Within r2SCAN+rVV10, HfNb2Te2 (space group I4/mmm) is found to have a mean Bader charge (Hf) of 0.96 e, a mean Bader charge (Nb) of 0.31 e and a mean Bader charge (Te) of -0.79 e.
LaAg3In2 (space group C2/m) was studied in r2SCAN, where its mean Bader charge (La) equals 1.48 e, its mean Bader charge (Ag) equals -0.47 e and its mean Bader charge (In) equals -0.04 e.